DFT results

Ga$_3$Ir$_2$Sc$_2$ (space group C2/m, No. 12) by DFT (r2SCAN) => L* 73, a* (CIELAB colour) 4, CIELAB b* (+ yellow, − blue) 0.00, CIELAB chroma C* 4
CsNa(SH)2 (space group I4/m) by hybrid DFT (HSE06) => theoretical bandgap energy 4.40 eV
Ge$_2$Y$_2$Zn (space group C2/m, No. 12) by DFT (r2SCAN) => d$_{NN}$(Zn–Ge) 2.52 Å, first-neighbor distance r(Ge–Ge) 2.59 Å, d$_{NN}$(Y–Ge) 2.95 Å
Ga$_5$Sr$_2$Zn$_3$ (space group Ibam, No. 72) by DFT (r2SCAN) => stiffness matrix element C$_{11}$ 105 GPa, stiffness matrix element C$_{12}$ 45.2 GPa, stiffness matrix element C$_{13}$ 44.1 GPa, stiffness matrix element C$_{22}$ 99.6 GPa, stiffness matrix element C$_{23}$ 27.5 GPa, stiffness matrix element C$_{33}$ 99.6 GPa
Ca$_4$InPd (space group C2/c, No. 15) by DFT (r2SCAN) (remark: elastically unstable) => stiffness matrix element C$_{46}$ 5.2 GPa
Al$_2$GaMg$_6$ (space group C2/c, No. 15) by DFT (r2SCAN) => Ga 4s partial density of states at the Fermi level per eV per Ga atom 0.059, Ga 4p partial density of states at the Fermi level per eV per Ga atom 0.59, Al 3p partial density of states at the Fermi level per eV per Al atom 0.38
Nd$_3$O$_7$Ru (space group Amm2, No. 38) by DFT (r2SCAN) => atomic volume 14.0 Å^3/atom
rammelsbergite (nickel diarsenide) (space group Pnnm, No. 58) by DFT (r2SCAN) => ω$_p$ 4.08 eV, RMS Fermi velocity 5.03 ×10⁵ m/s, product of electrical resistivity ρ and carrier mean free path λ 16.6 ×10⁻¹⁶ Ω m², plasma frequency along the direction where it is lowest 3.69 eV, largest principal value of ω$_p$ 4.70 eV, best-axis ρλ 14.2 ×10⁻¹⁶ Ω m²
AlMn$_2$Pd$_3$ (space group P2/m, No. 10) by DFT (r2SCAN) => abs(C$_Q$) for Al 3.37 MHz, highest ν$_{NQR}$(Al) 1.01 MHz
TiPd4Pt (space group Cmmm) by DFT (r2SCAN) => DOS at E$_F$ 0.48 per eV per atom
Mg$_{14}$NiSn (space group Amm2, No. 38) by DFT (r2SCAN) => atomic volume 21.3 Å^3/atom
Sn4OF6 (space group P212121) by r²SCAN shifted to the HSE06 gap => threshold energy for direct absorption of 1 per micrometer 4.46 eV, theoretical E$_{onset}$ − E$_g$ 0.52 eV, threshold energy for direct absorption of 10 per micrometer 4.57 eV, direct absorption coefficient at 589 nm 0.00 per μm, ideal solar conversion efficiency of a 0.5 micron thick PV cell without phonon-assisted absorption 0.0 %